{"formula": "Ca2LaRh", "sg": "Cmcm", "case": "Ru substituting for Rh, 1 in 6", "xc": "r2SCAN+rVV10", "DOS near E_F (about ±0.4 eV) [states/eV per atom]": 0.702}
{"formula": "Ti₂CrIr", "sg": "Fm3̄m", "case": "vanadium-for-Cr substitution, 25% V-doped", "xc": "WC", "DOS near E_F (about ±0.4 eV) [states/eV per atom]": 0.962, "spin polarization near the Fermi level [%]": -34.77, "net spin magnetization integrated over the cell [μB]": 3.265, "maximum atom-resolved spin moment [μB]": 1.292}
{"formula": "Hf₉In₂Ga₂₅", "sg": "Imm2", "case": "intermediate defect pair", "xc": "HSE03", "DOS near E_F (about ±0.4 eV) [states/eV per atom]": 0.232}
{"formula": "NbPd₂", "sg": "Immm", "case": "Mn-for-Pd substitution, 1-in-18 replacement", "xc": "GGA-PBEsol", "DOS near E_F (about ±0.4 eV) [states/eV per atom]": 0.680, "spin polarization near the Fermi level [%]": -7.60, "net spin magnetization integrated over the cell [μB]": 3.215, "maximum atom-resolved spin moment [μB]": 3.260}
{"formula": "Ca3Ag2Al9", "sg": "C2/m", "case": "neutral N interstitial, 28-atom cell", "xc": "GGA-PBEsol", "DOS near E_F (about ±0.4 eV) [states/eV per atom]": 0.269}
{"formula": "VPd₆In", "sg": "P4/mmm", "case": "Mo-for-vanadium substitution, 1-in-4 replacement", "xc": "WC", "DOS near E_F (about ±0.4 eV) [states/eV per atom]": 0.683, "spin polarization near the Fermi level [%]": 35.92, "net spin magnetization integrated over the cell [μB]": 2.737, "maximum atom-resolved spin moment [μB]": 1.026}
{"formula": "Ni9GeSb2", "sg": "P4/mmm", "case": "Pt substituting for Ni (site 4 of 4), 11.1% Pt", "xc": "HSE", "DOS near E_F (about ±0.4 eV) [states/eV per atom]": 0.417}
{"formula": "W₂RhCo", "sg": "I4/mmm", "case": "Cu-for-Co substitution, 1-in-8 replacement", "xc": "r²SCAN", "DOS near E_F (about ±0.4 eV) [states/eV per atom]": 0.560}
{"formula": "Sn₃Ge₅", "sg": "P4̄3m", "xc": "SCAN", "DOS near E_F (about ±0.4 eV) [states/eV per atom]": 0.068}
{"formula": "Ta2FeB2", "sg": "P4/mbm", "xc": "GGA-PBEsol", "DOS near E_F (about ±0.4 eV) [states/eV per atom]": 0.466, "spin polarization near the Fermi level [%]": 39.59, "maximum atom-resolved spin moment [μB]": 1.546}
{"formula": "BaCaAu2", "sg": "P4/mmm", "case": "Sr substituting for Ca, 1 in 8", "xc": "GGA-PBEsol", "DOS near E_F (about ±0.4 eV) [states/eV per atom]": 0.646}
{"formula": "WMoNi2", "sg": "P4/mmm", "case": "Zr substituting for W, 1 in 8", "xc": "HSE", "DOS near E_F (about ±0.4 eV) [states/eV per atom]": 0.627}
{"formula": "Ba₂NiCu", "sg": "R3m", "case": "neutral Cu vacancy, calculated in a cell of 28 atoms", "xc": "GGA-PBEsol", "DOS near E_F (about ±0.4 eV) [states/eV per atom]": 0.839}
{"formula": "TaCoNiSi₃", "sg": "R3m", "case": "In-for-Si substitution (next to 3 Co and 1 Ni), 1-in-12 replacement", "xc": "LDA", "DOS near E_F (about ±0.4 eV) [states/eV per atom]": 0.249}
{"formula": "BaSi2", "sg": "P6/mmm", "case": "Eu substituting for Ba, 1 in 12", "xc": "r²SCAN", "DOS near E_F (about ±0.4 eV) [states/eV per atom]": 0.543, "spin polarization near the Fermi level [%]": 7.40, "net spin magnetization integrated over the cell [μB]": 6.812, "maximum atom-resolved spin moment [μB]": 6.913}
{"formula": "MnPt₇", "sg": "I4/mmm", "case": "neutral O at an interstitial site, calculated in a cell of 32 atoms", "xc": "HSE", "DOS near E_F (about ±0.4 eV) [states/eV per atom]": 0.678, "spin polarization near the Fermi level [%]": -8.62, "maximum atom-resolved spin moment [μB]": 4.418}